First-principles data

Compound; Case; Functional; Remark; O 1s BE (vs. E_vac of the adsorbate-free surface, one-point calibration to experiment) [eV]; O 1s core-level shift with respect to the substrate line [eV]; Initial-state component of the O 1s binding energy shift with respect to the substrate line [eV]; O 1s final-state shift vs. the substrate line [eV]
SiO2(101) (α-cristobalite, single SiOH: 4.9 nm⁻²); "surface O atom (bonded to Si, and to V of the adsorbate; 0.1 Å above the adsorbate-free surface's top heavy atom) beside the adsorbed product of the step O-H* + VOCl3 → O-VOCl2* + HCl, coverage 0.61 per nm²"; r2SCAN ΔSCF on r2SCAN+rVV10 geometries; "its lab check passed, but had no case like this; the product may have lower forms"; 537.93; -0.04; 0.95; -0.99